tetragonal Cd2ZnBeS4 [P-42m, #111] / SevenNet-0 (machine-learned potential) / shear modulus (Hill average): 25.18 GPa / Young's modulus (Hill average): 66.96 GPa / highest zone-centre vibration of the computed cell: 469.9 cm⁻¹ / Poisson's ratio (Hill average): 0.330 / longitudinal speed of sound in a polycrystal: 4.871 km/s / transverse speed of sound in a polycrystal: 2.455 km/s
Ag2Zn2AlInSe6 [P1] / PET-MAD-S 1.6 (machine-learned potential) / shear modulus (Hill average): 18.56 GPa / Young's modulus (Hill average): 49.84 GPa / highest zone-centre vibration of the computed cell: 358.5 cm⁻¹ / energy of mixing from AgZnInSe3 and AgZnAlSe3 in the Cm structure: 0.803 meV/atom / Poisson's ratio (Hill average): 0.343 / longitudinal speed of sound in a polycrystal: 3.821 km/s
tetragonal ScY3Mg2 [P4/mmm, #123] / PET-OMAD-S (machine-learned potential) / shear modulus (Hill average): 16.54 GPa / Young's modulus (Hill average): 43.80 GPa / elastic constant C11: 58.42 GPa / elastic constant C12: 26.40 GPa / elastic constant C13: 39.86 GPa / elastic constant C33: 43.52 GPa
orthorhombic Ir4Ti3Hf [Imm2, #44] / PET-OMat-S (machine-learned potential) / shear modulus (Hill average): 60.27 GPa / Young's modulus (Hill average): 164.7 GPa / highest zone-centre vibration of the computed cell: 265.5 cm⁻¹ / energy of mixing from TiIr and HfIr in the Cmmm structure: 24.35 meV/atom / Poisson's ratio (Hill average): 0.366 / longitudinal speed of sound in a polycrystal: 4.457 km/s
orthorhombic Nb3AsP2 [Fdd2, #43] / PET-MAD-S 1.6 (machine-learned potential) / shear modulus (Hill average): 97.01 GPa / Young's modulus (Hill average): 243.6 GPa / Poisson's ratio (Hill average): 0.256 / longitudinal speed of sound in a polycrystal: 6.513 km/s / transverse speed of sound in a polycrystal: 3.731 km/s / elastic Debye temperature: 484.7 K
InGa2AlSb4 [Amm2] / PET-OMat-S (machine-learned potential) / shear modulus (Hill average): 24.21 GPa / Young's modulus (Hill average): 61.16 GPa / highest zone-centre vibration of the computed cell: 296.8 cm⁻¹ / energy of mixing from In3AlSb4 and Ga3AlSb4 in the Amm2 structure: 10.65 meV/atom / Poisson's ratio (Hill average): 0.263 / Vickers hardness (empirical estimate): 3.656 GPa
orthorhombic PtPdNa4H4 [Cmmm, #65] / PET-MAD-S 1.6 (machine-learned potential) / shear modulus (Hill average): 16.84 GPa / Young's modulus (Hill average): 42.51 GPa / Poisson's ratio (Hill average): 0.262 / longitudinal speed of sound in a polycrystal: 3.332 km/s / transverse speed of sound in a polycrystal: 1.892 km/s / elastic Debye temperature: 259.6 K
tetragonal ZnAgAsO4 [I-4, #82] / MACE-MPA-0 (machine-learned potential) / shear modulus (Hill average): 20.14 GPa / Young's modulus (Hill average): 53.36 GPa / elastic constant C11: 77.54 GPa / elastic constant C12: 46.55 GPa / elastic constant C13: 38.67 GPa / elastic constant C33: 60.04 GPa
tetragonal CaSrO2 [I41/amd, #141] / rigid-ion Morse (force field) / shear modulus (Hill average): 51.07 GPa / Young's modulus (Hill average): 129.6 GPa / elastic constant C11: 204.2 GPa / elastic constant C12: 34.54 GPa / elastic constant C13: 36.81 GPa / elastic constant C33: 214.2 GPa
cubic W2NbTa [Fm-3m, #225] / PET-OMAD-S (machine-learned potential) / shear modulus (Hill average): 59.96 GPa / Young's modulus (Hill average): 165.2 GPa / elastic constant C11: 305.8 GPa / elastic constant C12: 183.9 GPa / elastic constant C44: 59.30 GPa / Poisson's ratio (Hill average): 0.377
tetragonal CaCs2H2F2 [I4/mmm, #139] / PET-MAD-S 1.6+D3(BJ) (machine-learned potential) / shear modulus (Hill average): 15.53 GPa / Young's modulus (Hill average): 38.68 GPa / elastic constant C11: 70.33 GPa / elastic constant C12: 14.07 GPa / elastic constant C13: 8.40 GPa / elastic constant C33: 37.61 GPa
orthorhombic MoTa2Si [Ama2, #40] / PET-MAD-S 1.6 (machine-learned potential) / shear modulus (Hill average): 114.1 GPa / Young's modulus (Hill average): 283.7 GPa / Poisson's ratio (Hill average): 0.243 / longitudinal speed of sound in a polycrystal: 5.136 km/s / transverse speed of sound in a polycrystal: 2.991 km/s / elastic Debye temperature: 393.5 K
rhombohedral Ga5In2P3As4 [R3m, #160] / PET-OMAD-S (machine-learned potential) / shear modulus (Hill average): 33.84 GPa / Young's modulus (Hill average): 86.60 GPa / elastic constant C11: 116.5 GPa / elastic constant C12: 42.79 GPa / elastic constant C13: 35.03 GPa / elastic constant C33: 130.1 GPa
tetragonal La3O4Br [P4/mmm, #123] / PET-MAD-S 1.6 (machine-learned potential) / shear modulus (Hill average): 21.31 GPa / Young's modulus (Hill average): 57.22 GPa / elastic constant C11: 135.3 GPa / elastic constant C12: 56.74 GPa / elastic constant C13: 28.02 GPa / elastic constant C33: 79.64 GPa
monoclinic Ag4Mg2Si2SeS7 [Pm, #6] / DFT (PBEsol) / shear modulus (Hill average): 16.87 GPa / Young's modulus (Hill average): 46.30 GPa / highest zone-centre vibration of the computed cell: 516.5 cm⁻¹ / energy of mixing from MgAg2SiSe4 and MgAg2SiS4 in the Pmn21 structure: 5.172 meV/atom / Poisson's ratio (Hill average): 0.373 / longitudinal speed of sound in a polycrystal: 4.515 km/s
triclinic RbKI2BrCl [P1, #1] / DFT (PBEsol) / shear modulus (Hill average): 3.85 GPa / Young's modulus (Hill average): 10.31 GPa / highest zone-centre vibration of the computed cell: 187.2 cm⁻¹ / energy of mixing from Rb2I2BrCl and K2I2BrCl in the Cm structure: 2.681 meV/atom / Poisson's ratio (Hill average): 0.339 / longitudinal speed of sound in a polycrystal: 2.160 km/s
SrTa2Si2C [P4/mmm] / MACE-MPA-0 (machine-learned potential) / shear modulus (Hill average): 66.01 GPa / Young's modulus (Hill average): 168.9 GPa / elastic constant C11: 276.0 GPa / elastic constant C12: 88.47 GPa / elastic constant C13: 72.29 GPa / elastic constant C33: 166.5 GPa
monoclinic ZrHfO4 [P21/m, #11] / PET-OMAD-S (machine-learned potential) / shear modulus (Hill average): 78.31 GPa / Young's modulus (Hill average): 202.3 GPa / Poisson's ratio (Hill average): 0.291 / longitudinal speed of sound in a polycrystal: 5.755 km/s / transverse speed of sound in a polycrystal: 3.122 km/s / elastic Debye temperature: 459.5 K
tetragonal Cs2PoBr5Cl [I4mm, #107] / DFT (PBEsol) / shear modulus (Hill average): 6.05 GPa / Young's modulus (Hill average): 15.31 GPa / highest zone-centre vibration of the computed cell: 241.6 cm⁻¹ / energy of mixing from Cs2PoBr6 and Cs2PoCl6 in the Fm-3m structure: 2.130 meV/atom / Poisson's ratio (Hill average): 0.266 / longitudinal speed of sound in a polycrystal: 2.018 km/s
triclinic ZnMgGeSeS3 [P1, #1] / r2SCAN meta-GGA / shear modulus (Hill average): 23.83 GPa / Young's modulus (Hill average): 60.13 GPa / highest zone-centre vibration of the computed cell: 378.7 cm⁻¹ / energy of mixing from MgZnGeS4 and MgZnGeSe4 in the I-4 structure: 3.166 meV/atom / Poisson's ratio (Hill average): 0.262 / longitudinal speed of sound in a polycrystal: 4.568 km/s
hexagonal NbZrHf2N4 [P-6m2, #187] / PET-MAD-S 1.6 (machine-learned potential) / shear modulus (Hill average): 178.0 GPa / Young's modulus (Hill average): 424.9 GPa / elastic constant C11: 480.4 GPa / elastic constant C12: 117.2 GPa / elastic constant C13: 86.96 GPa / elastic constant C33: 535.7 GPa
ZrNbBi [I4/mmm] / PET-OMat-S (machine-learned potential) / shear modulus (Hill average): 14.76 GPa / Young's modulus (Hill average): 42.17 GPa / elastic constant C11: 103.1 GPa / elastic constant C12: 92.64 GPa / elastic constant C13: 82.26 GPa / elastic constant C33: 185.8 GPa
Ni5Tl [Cmmm] / PET-OMat-S (machine-learned potential) / shear modulus (Hill average): 54.98 GPa / Young's modulus (Hill average): 147.9 GPa / Poisson's ratio (Hill average): 0.345 / longitudinal speed of sound in a polycrystal: 4.603 km/s / transverse speed of sound in a polycrystal: 2.239 km/s / elastic Debye temperature: 322.2 K
orthorhombic La4AsTe3 [Cmmm, #65] / PET-OMAD-S (machine-learned potential) / shear modulus (Hill average): 21.26 GPa / Young's modulus (Hill average): 56.98 GPa / Poisson's ratio (Hill average): 0.340 / longitudinal speed of sound in a polycrystal: 3.635 km/s / transverse speed of sound in a polycrystal: 1.790 km/s / elastic Debye temperature: 189.1 K
tetragonal Cd4SSe2Te [I-4, #82] / Stillinger-Weber (force field) / shear modulus (Hill average): 29.54 GPa / Young's modulus (Hill average): 74.58 GPa / elastic constant C11: 84.32 GPa / elastic constant C12: 36.03 GPa / elastic constant C13: 36.40 GPa / elastic constant C33: 83.88 GPa
rhombohedral CsNCO [R3m, #160] / SevenNet-0 (machine-learned potential) / shear modulus (Hill average): 3.21 GPa / Young's modulus (Hill average): 9.01 GPa / elastic constant C11: 19.18 GPa / elastic constant C12: 10.97 GPa / elastic constant C13: 13.75 GPa / elastic constant C33: 28.91 GPa
tetragonal Al4CuTi [I4/mmm, #139] / PET-MAD-S 1.6 (machine-learned potential) / shear modulus (Hill average): 36.70 GPa / Young's modulus (Hill average): 94.68 GPa / elastic constant C11: 88.60 GPa / elastic constant C12: 67.80 GPa / elastic constant C13: 55.53 GPa / elastic constant C33: 151.7 GPa
Sc3Ru2Cu [Cmmm] / PET-OMat-S (machine-learned potential) / shear modulus (Hill average): 43.35 GPa / Young's modulus (Hill average): 115.9 GPa / Poisson's ratio (Hill average): 0.336 / longitudinal speed of sound in a polycrystal: 5.154 km/s / transverse speed of sound in a polycrystal: 2.559 km/s / elastic Debye temperature: 334.2 K
cubic GaPtW6 [Pm-3, #200] / PET-OMat-S (machine-learned potential) / shear modulus (Hill average): 103.2 GPa / Young's modulus (Hill average): 273.0 GPa / elastic constant C11: 470.5 GPa / elastic constant C12: 150.9 GPa / elastic constant C44: 76.40 GPa / Poisson's ratio (Hill average): 0.323
rhombohedral AuK3SeS [R3c, #161] / PET-OMAD-S (machine-learned potential) / shear modulus (Hill average): 8.44 GPa / Young's modulus (Hill average): 22.09 GPa / highest zone-centre vibration of the computed cell: 338.3 cm⁻¹ / energy of mixing from K3AuSe2 and K3AuS2 in the R-3c structure: 1.737 meV/atom / Poisson's ratio (Hill average): 0.308 / longitudinal speed of sound in a polycrystal: 2.898 km/s
rhombohedral HfLa2CaO6 [R3, #146] / r2SCAN meta-GGA / shear modulus (Hill average): 59.33 GPa / Young's modulus (Hill average): 151.9 GPa / elastic constant C11: 244.7 GPa / elastic constant C12: 118.2 GPa / elastic constant C13: 65.99 GPa
tetragonal InAlPBi [P-4m2, #115] / DFT (PBEsol) / shear modulus (Hill average): 22.59 GPa / Young's modulus (Hill average): 59.33 GPa / elastic constant C11: 85.26 GPa / elastic constant C12: 32.62 GPa / elastic constant C13: 41.43 GPa / elastic constant C33: 75.38 GPa